Formula & Symmetry & Case & Method & Remark & Core-level Zr 3d binding-energy shift (relative to the perfect crystal) [eV] & Initial-state part of the Zr 3d shift (relative to the perfect crystal) [eV] & Final-state (screening) part of the Zr 3d shift (relative to the perfect crystal) [eV] \\
\hline
monoclinic ZrO2 & P21/c & Cr on Zr's site, charge +2, atom: Zr with 7 O at 1.98 to 2.86 Å, 4.2 Å from the defect & r2SCAN ΔSCF & such values missed their lab check, which had only other elements; metastable, as the same atoms form a lower defect; the ground state's spin is unsure & 0.27 & 0.27 & 0.00 \\